{"compound": "Zn₂Ge₃O₈", "space_group": "P4₃32, #212", "system": "free holes", "method": "r2SCAN with spin–orbit coupling", "remark": "The holes are so heavy that they may hop rather than move in bands, which the calculation assumes", "Seebeck coefficient (1e+18 cm⁻³ doping, 300 K) [μV K⁻¹]": 752, "Seebeck coefficient (1e+19 cm⁻³ doping, 300 K) [μV K⁻¹]": 553, "Seebeck coefficient (1e+20 cm⁻³ doping, 300 K) [μV K⁻¹]": 356, "Seebeck coefficient (1e+21 cm⁻³ doping, 300 K) [μV K⁻¹]": 168}
{"compound": "Ba(PF₆)₂", "space_group": "P4̄m2, #115", "system": "free holes", "method": "r2SCAN with spin–orbit coupling", "remark": "The holes are so heavy that they may hop rather than move in bands, which the calculation assumes", "Seebeck coefficient (1e+18 cm⁻³ doping, 300 K) [μV K⁻¹]": 817, "Seebeck coefficient (1e+19 cm⁻³ doping, 300 K) [μV K⁻¹]": 618, "Seebeck coefficient (1e+20 cm⁻³ doping, 300 K) [μV K⁻¹]": 420, "Seebeck coefficient (1e+21 cm⁻³ doping, 300 K) [μV K⁻¹]": 220}
{"compound": "HfO₂", "space_group": "Pca2₁, #29", "system": "conduction electrons", "method": "r2SCAN with spin–orbit coupling", "Seebeck coefficient (1e+18 cm⁻³ doping, 300 K) [μV K⁻¹]": -682, "Seebeck coefficient (1e+19 cm⁻³ doping, 300 K) [μV K⁻¹]": -484, "Seebeck coefficient (1e+20 cm⁻³ doping, 300 K) [μV K⁻¹]": -289, "Seebeck coefficient (1e+21 cm⁻³ doping, 300 K) [μV K⁻¹]": -117}
{"compound": "MgP₂O₆", "space_group": "C2/c, #15", "system": "free holes", "method": "HSE06 with spin–orbit coupling", "Seebeck coefficient (1e+18 cm⁻³ doping, 300 K) [μV K⁻¹]": 712, "Seebeck coefficient (1e+19 cm⁻³ doping, 300 K) [μV K⁻¹]": 514, "Seebeck coefficient (1e+20 cm⁻³ doping, 300 K) [μV K⁻¹]": 317, "Seebeck coefficient (1e+21 cm⁻³ doping, 300 K) [μV K⁻¹]": 124}
{"compound": "scheelite-type BaWO₄", "space_group": "I4₁/a, #88", "system": "conduction electrons", "method": "r2SCAN with spin–orbit coupling", "Seebeck coefficient (1e+18 cm⁻³ doping, 300 K) [μV K⁻¹]": -706, "Seebeck coefficient (1e+19 cm⁻³ doping, 300 K) [μV K⁻¹]": -508, "Seebeck coefficient (1e+20 cm⁻³ doping, 300 K) [μV K⁻¹]": -315, "Seebeck coefficient (1e+21 cm⁻³ doping, 300 K) [μV K⁻¹]": -148}
{"compound": "RbNaO", "space_group": "P4/nmm, #129", "system": "free holes", "method": "HSE06 with spin–orbit coupling", "Seebeck coefficient (1e+18 cm⁻³ doping, 300 K) [μV K⁻¹]": 709, "Seebeck coefficient (1e+19 cm⁻³ doping, 300 K) [μV K⁻¹]": 511, "Seebeck coefficient (1e+20 cm⁻³ doping, 300 K) [μV K⁻¹]": 321, "Seebeck coefficient (1e+21 cm⁻³ doping, 300 K) [μV K⁻¹]": 163}
{"compound": "ThRh₂", "space_group": "P6₃/mmc, #194", "system": "free holes", "method": "HSE06 with spin–orbit coupling", "Seebeck coefficient (1e+18 cm⁻³ doping, 300 K) [μV K⁻¹]": 1, "Seebeck coefficient (1e+19 cm⁻³ doping, 300 K) [μV K⁻¹]": 1, "Seebeck coefficient (1e+20 cm⁻³ doping, 300 K) [μV K⁻¹]": 3, "Seebeck coefficient (1e+21 cm⁻³ doping, 300 K) [μV K⁻¹]": 16}
{"compound": "PtS", "space_group": "P4₂/m, #84", "system": "free holes", "method": "r2SCAN with spin–orbit coupling", "remark": "The undoped crystal's own electrons and holes change the coefficient by 10 μV/K or more up to 10¹⁹ per cm³ at 600 K and up to 10²⁰ at 900 K, and the second set's often at heavier doping and lower temperature too. Those values, of which some even have their sign reversed, hang on the gap, and on giving electrons and holes the same relaxation time. r2SCAN usually makes a gap too narrow. HSE06 gives these bands a gap of 1.19 eV", "Seebeck coefficient (1e+18 cm⁻³ doping, 300 K) [μV K⁻¹]": 675, "Seebeck coefficient (1e+19 cm⁻³ doping, 300 K) [μV K⁻¹]": 480, "Seebeck coefficient (1e+20 cm⁻³ doping, 300 K) [μV K⁻¹]": 297, "Seebeck coefficient (1e+21 cm⁻³ doping, 300 K) [μV K⁻¹]": 132}
{"compound": "SrPdTeO₆", "space_group": "P312, #149", "system": "conduction electrons", "method": "r2SCAN with spin–orbit coupling", "Seebeck coefficient (1e+18 cm⁻³ doping, 300 K) [μV K⁻¹]": -692, "Seebeck coefficient (1e+19 cm⁻³ doping, 300 K) [μV K⁻¹]": -494, "Seebeck coefficient (1e+20 cm⁻³ doping, 300 K) [μV K⁻¹]": -300, "Seebeck coefficient (1e+21 cm⁻³ doping, 300 K) [μV K⁻¹]": -130}
{"compound": "layered LiNbO₂", "system": "free holes", "method": "HSE06 with spin–orbit coupling", "Seebeck coefficient (1e+18 cm⁻³ doping, 300 K) [μV K⁻¹]": 457, "Seebeck coefficient (1e+19 cm⁻³ doping, 300 K) [μV K⁻¹]": 264, "Seebeck coefficient (1e+20 cm⁻³ doping, 300 K) [μV K⁻¹]": 102, "Seebeck coefficient (1e+21 cm⁻³ doping, 300 K) [μV K⁻¹]": 27}
{"compound": "In₈As₇P", "space_group": "F4̄3m, #216", "system": "free holes", "method": "HSE06 with spin–orbit coupling", "Seebeck coefficient (1e+18 cm⁻³ doping, 300 K) [μV K⁻¹]": 440, "Seebeck coefficient (1e+19 cm⁻³ doping, 300 K) [μV K⁻¹]": 248, "Seebeck coefficient (1e+20 cm⁻³ doping, 300 K) [μV K⁻¹]": 98, "Seebeck coefficient (1e+21 cm⁻³ doping, 300 K) [μV K⁻¹]": 39}
{"compound": "Sr₃Ga₃SbSi₂O₁₄", "space_group": "P321, #150", "system": "free holes", "method": "HSE06 with spin–orbit coupling", "remark": "The holes are so heavy that they may hop rather than move in bands, which the calculation assumes", "Seebeck coefficient (1e+18 cm⁻³ doping, 300 K) [μV K⁻¹]": 786, "Seebeck coefficient (1e+19 cm⁻³ doping, 300 K) [μV K⁻¹]": 587, "Seebeck coefficient (1e+20 cm⁻³ doping, 300 K) [μV K⁻¹]": 389, "Seebeck coefficient (1e+21 cm⁻³ doping, 300 K) [μV K⁻¹]": 193}